compound & space group & theory & rigidity modulus [GPa] & elastic modulus (E) [GPa] \\
\hline
Bi2SiO5 & Cmc21 & r2SCAN & 51 & 125 \\
Co6BeSi12 & Cm & r2SCAN & 97 & 247 \\
pyrochlore Mn2In2O7 & - & r2SCAN+U & 110 & 282 \\
TaReC & P4/nmm & r2SCAN & 215 & 536 \\